Calculated properties

- Hf3Ni4Sb2As2 (space group I-42m): r2SCAN meta-GGA energy of formation -0.68 eV/atom